Simulation summary

crystal, functional, shortest bond from adsorbate C to surface Rh [Å], longest C-C bond length within the adsorbate [Å], C-H bond length within the adsorbate [Å], C-O bond length within the adsorbate [Å], O-H bond length within the adsorbate [Å]
CH3C(C)OH/Rh(211), rev-vdW-DF2, 2.10, 1.50, 1.10, 1.35, 1.00